Formula & Space group & Case & experiment & Functional & Remark & Result \\
\hline
SrCa₂Ru₄Si₄ & I4mm, No. 107 & - & - & DFT-r2SCAN & - & bulk modulus 62 GPa \\
(001) Ti₄WSi₅As₅ surface & P4/n, No. 85 & - & - & DFT-r2SCAN & - & surface energy 0.86 J/m² \\
(130) CrB-type tantalum monoboride surface & - & - & TaB (Cmcm): work function = 2.9 eV & DFT-PBEsol & - & work function 4.71 eV \\
Rh₆Pt₂₆C & Pm3̄m, No. 221 & - & - & DFT-r2SCAN & - & formation energy 0.00 eV per atom \\
ThFe₂Co₂Si₂P₁₀ & C2/m, No. 12 & - & - & DFT-HSE06 & - & calculated band gap 0.46 eV \\
layered lithium chromium oxide & R3̄m, No. 166 & ion: O, by: vacancy, directions: 1 & - & a search for hops corrected in HSE06 (with a learned potential, which alone relaxed some or all structures) & here with no correction for the supercell's size & migration barrier for O by vacancies along the easiest path, by HSE06 2.09 eV \\
Ga₄As₂O₉ & Pbam, No. 55 & - & - & DFT-HSE06 & - & calculated band gap 4.90 eV \\
Sc₃ZrN & R3̄m, No. 166 & - & - & DFT-r2SCAN & - & volume 19.2 Å³ per atom \\
NaAgAu₂Ti₂O₆ & C2/m, No. 12 & - & - & DFT-r2SCAN & - & density 7.68 g/cm³; energy above competing phases 11 meV/atom; cohesive energy 5.08 eV/atom \\
LiBaZnInF₆ & F4̄3m, No. 216 & - & - & DFT-r2SCAN & - & magnetic moment 0.00 μB per atom \\
Ca2IrSi3 & P6/mmm & - & - & DFT-r2SCAN & - & mean energy of a set of vacancies 1.64 eV \\
HZO & P1̄, No. 2 & - & - & DFT-r2SCAN & - & adsorption energy of CO by r2SCAN -0.47 eV; adsorption energy of NH3 by r2SCAN -1.17 eV; adsorption energy of CO less that of NH3 by r2SCAN 0.70 eV \\
sulfur dioxide & Aea2, No. 41 & - & - & r2SCAN+rVV10 & - & formation energy -1.07 eV per atom \\
SrCaEr₆Ir₁₄Si₁₄ & P4mm, No. 99 & - & - & DFT-r2SCAN & - & elongation of the equilibrium shape 1; flatness of the equilibrium shape 2.05; share of the equilibrium shape on its main form of face 49 %; mean surface energy of the equilibrium shape 1.52 J/m²; formation energy of a 5 nm particle -0.876 eV per atom; sphericity of the equilibrium shape 0.83 \\
BaCaZn & P4/nmm & - & - & DFT-r2SCAN & the magnetic order is undecided & largest atomic moment 0.06 μB; magnetisation 0.01 T; size of the spin polarisation at Fermi level 8 %; lead of parallel spins over the best other order 1.7 meV per magnetic atom \\
Mg₂₅SnSe₂₇ & Cm, No. 8 & - & - & r2SCAN+rVV10 & - & volume 26.4 Å³ per atom \\
CaUHf22O24N16 & P1 & - & - & r2SCANh & - & volume 14.1 Å³ per atom \\
Li₅IrPt₄In₆ & F4̄3m, No. 216 & - & - & r2SCAN+rVV10 & - & magnetic moment 0.00 μB per atom \\
PdAlGe₂Ir₂Te₃ & P2₁/c, No. 14 & - & - & r2SCAN+rVV10 & - & calculated band gap 0.60 eV \\
SrLu2Y9Zn2S10 & P4/nmm & - & - & DFT-r2SCAN & - & formation energy -1.91 eV per atom \\
ThPa₃NbV₄Si₃O₂₈ & P1, No. 1 & - & - & r2SCAN+U & - & bulk modulus 68 GPa \\
indium monosulfide & P6̄m2, No. 187 & - & - & rev-vdW-DF2 & - & magnetic moment 0.00 μB per atom \\
NbPdTe₅ & Cmcm, No. 63 & neutral tellurium vacancy defect & - & r2SCAN+rVV10 & - & change of the net moment by a vacancy 0.00 μB \\
(201̄) Cu₄Si₄As₄SeS₃ surface & Cm, No. 8 & - & - & DFT-r2SCAN & may be polar & surface energy 0.72 J/m² \\